DFT results

amorphous SiO2, interstitial Br, mean over sites by HSE06 (remark: this method missed its lab check; a learned potential made the glass; HSE06 spreads holes too much in silica) → vertical level above valence band (charge +1 to 0) 5.01 eV, vertical level below conduction band (charge +1 to 0) 2.48 eV, vertical level above valence band (charge 0 to -1) 5.12 eV, vertical level below conduction band (charge 0 to -1) 2.38 eV, vertical level above valence band (charge -1 to 0) 2.51 eV, vertical level below conduction band (charge -1 to 0) 4.99 eV
glassy ZnO-SiO2-WO3 (14 mol% SiO2 and 12 mol% WO3, balance ZnO) by r2SCAN+rVV10 (remark: a learned potential made the glass; this method failed its lab check; its conductivities tend to be low) → Allen-Feldman thermal conductivity (100 K) 0.405 W/(m K), Allen-Feldman thermal conductivity (150 K) 0.512 W/(m K), Allen-Feldman thermal conductivity (200 K) 0.581 W/(m K), Allen-Feldman thermal conductivity (250 K) 0.628 W/(m K), Allen-Feldman thermal conductivity (400 K) 0.702 W/(m K), Allen-Feldman thermal conductivity (500 K) 0.726 W/(m K)
glassy In0.2857Zn0.1429O0.5714 by r2SCAN+rVV10 (remark: a learned potential made the glass) → mean Born charge (In) 3.19 e, mean Born charge (O) -2.13 e, mean Born charge (Zn) 2.15 e
glassy Ga0.4O0.6, Cu_i, site average by r2SCAN (remark: the same calculation in HSE06 failed its lab check; a learned potential made the glass) → transition level above valence band (+3/+2) -0.47 eV, transition level above valence band (+2/+1) 1.19 eV, transition level above valence band (+1/-1) 3.19 eV